Simulation summary

The (110) surface of SrHf₅ [P2/m] (5.6 Å thick) was studied in r2SCAN, where its density of states within about 0.2 eV of the Fermi energy equals 1.159 states/eV per atom.
PdAu₂ [I4/mmm] was studied in PBE, where its density of states within about 0.2 eV of the Fermi energy equals 0.404 states/eV per atom and its ⟨vF⟩ equals 7.810 10⁵ m/s.
Within PBE, the (100) surface of Sr₂CuO₃ [Immm] (7.1 Å thick) is found to have a density of states within about 0.2 eV of the Fermi energy of 0.260 states/eV per atom.
Within PBEsol, the (010) surface of HfTiSi2 [Pmc21] (10.2 Å film) is found to have a density of states within about 0.2 eV of the Fermi energy of 0.688 states/eV per atom.
The (100) surface of LaFeSi [P4/nmm] (12.1 Å thick) was studied in r2SCAN (remark: doubtful), where its density of states within about 0.2 eV of the Fermi energy equals 0.972 states/eV per atom.
Within PBE+SOC, the (111) surface of Au (14.1 Å thick) is found to have a density of states within about 0.2 eV of the Fermi energy of 0.303 states/eV per atom.
HfTiN [Cmmm] was studied in PBE, where its density of states within about 0.2 eV of the Fermi energy equals 0.450 states/eV per atom.
The (100) surface of rutile VO2 [P42/mnm] (4.6 Å film) was studied in PBE, where its density of states within about 0.2 eV of the Fermi energy equals 0.417 states/eV per atom, its spin polarisation in the vicinity of the Fermi level equals 99.62 % and its maximum atom-resolved spin moment equals 0.785 Bohr magnetons.
Within PBE, the (111) surface of L12 Ni₃Fe [Pm3̄m] (10.2 Å thick) is found to have a density of states within about 0.2 eV of the Fermi energy of 0.862 states/eV per atom, a spin polarisation in the vicinity of the Fermi level of -63.06 % and a maximum atom-resolved spin moment of 2.978 Bohr magnetons.
CoPtNi [Imm2] was studied in PBEsol, where its density of states within about 0.2 eV of the Fermi energy equals 0.923 states/eV per atom, its ⟨vF⟩ equals 3.352 10⁵ m/s, its spin polarisation in the vicinity of the Fermi level equals -60.54 % and its maximum atom-resolved spin moment equals 1.920 Bohr magnetons.
The (101̄0) surface of α-Ti [P6₃/mmc] (10.2 Å thick) was studied in PBEsol, where its density of states within about 0.2 eV of the Fermi energy equals 1.706 states/eV per atom.
Within PBEsol, the (100) surface of Pt2Mo-type VNi₂ (7.5 Å thick) is found to have a density of states within about 0.2 eV of the Fermi energy of 1.111 states/eV per atom.
TaNbRu2 [P4/mmm] was studied in r2SCAN, where its density of states within about 0.2 eV of the Fermi energy equals 0.815 states/eV per atom.
Within r2SCAN+rVV10, Ta₂W [P4/mmm] is found to have a density of states within about 0.2 eV of the Fermi energy of 0.881 states/eV per atom.
Within PBE, the (101̄0) surface of ε-TiO (11.4 Å thick) is found to have a density of states within about 0.2 eV of the Fermi energy of 0.565 states/eV per atom.
The (010) surface of HfZr2N3 [C2/m] (4.8 Å film) was studied in PBEsol, where its density of states within about 0.2 eV of the Fermi energy equals 0.627 states/eV per atom.
Within PBE+D3(BJ), a sheet of WCTe [Cmc21] (3 layers) is found to have a density of states within about 0.2 eV of the Fermi energy of 0.530 states/eV per atom.
The (101̄0) surface of PtFe [R3̄m] (3.9 Å thick) was studied in PBE, where its density of states within about 0.2 eV of the Fermi energy equals 0.974 states/eV per atom, its spin polarisation in the vicinity of the Fermi level equals -54.27 % and its maximum atom-resolved spin moment equals 3.202 Bohr magnetons.
Within vdW-DF-C09, LaGa2 [Imma] is found to have a density of states within about 0.2 eV of the Fermi energy of 0.607 states/eV per atom.
Within PBE, TaWN₂ [P6̄m2] is found to have a density of states within about 0.2 eV of the Fermi energy of 0.419 states/eV per atom and a ⟨vF⟩ of 5.561 10⁵ m/s.
The (100) surface of Li₂AgCd [F4̄3m] (11.4 Å thick) was studied in PBEsol (remark: doubtful), where its density of states within about 0.2 eV of the Fermi energy equals 0.395 states/eV per atom.
Within PBEsol, the (010) surface of FeCu₄Al₅ [C2/m] (8.0 Å thick) is found to have a density of states within about 0.2 eV of the Fermi energy of 0.533 states/eV per atom, a spin polarisation in the vicinity of the Fermi level of -22.66 % and a maximum atom-resolved spin moment of 2.119 Bohr magnetons.
Within LDA, TiNb₂CN₂ [Imm2] is found to have a density of states within about 0.2 eV of the Fermi energy of 0.350 states/eV per atom.
The (001) surface of TiN (18.9 Å thick) was studied in PBEsol, where its density of states within about 0.2 eV of the Fermi energy equals 0.394 states/eV per atom.